We ran r²SCAN on Ba3Nb2SnO9 (barium niobium tin oxide) [P-3m1] (-2% (10-10) biaxial strain) and found that its density of states within about 0.4 eV of the Fermi level is 0.281 states/eV per atom, its energy relative to the unstrained cell is 11.93 meV/atom and its mean in-plane stress, positive in tension is -6.691 GPa.
We ran HSE on intermetallic NbMo2Pt2Al6 [Cm] (remark: doubtful: this method may have relaxed the cell to another structure than the given one) and found that its density of states within about 0.4 eV of the Fermi level is 0.375 states/eV per atom.
We ran GGA-PBEsol on MgTi2O4 (magnesium titanium oxide) [Cmcm] and found that its density of states within about 0.4 eV of the Fermi level is 0.412 states/eV per atom.
When intermetallic Pt5Ga3 [Pbam] (uniaxial strain ε = -2% along [001]) is calculated with HSE, the density of states within about 0.4 eV of the Fermi level is 0.222 states/eV per atom, the energy relative to the unstrained cell is 2.721 meV/atom and the uniaxial stress, positive in tension is -2.848 GPa.
When intermetallic Cr2MoCu12 [I4/m] is calculated with GGA-PBEsol, the density of states within about 0.4 eV of the Fermi level is 0.590 states/eV per atom, the spin polarisation near the Fermi level is 45.75 % and the largest spin moment on one atom is 3.074 μB.
When intermetallic NiCu4 [P42/m] is calculated with GGA-PBEsol, the density of states within about 0.4 eV of the Fermi level is 0.501 states/eV per atom.
When WTiSi2C4 [P3m1] (P3m1-ordered, unlike-pair fraction 40%) is calculated with rSCAN (remark: doubtful: the average over energy may be far from the value at the Fermi level itself, and can even change the other way), the density of states within about 0.4 eV of the Fermi level is 0.252 states/eV per atom.
We ran LDA on Ga3PAs2 [C2/m] (C2/m-ordered, unlike-pair fraction 50%) and found that its density of states within about 0.4 eV of the Fermi level is 0.458 states/eV per atom.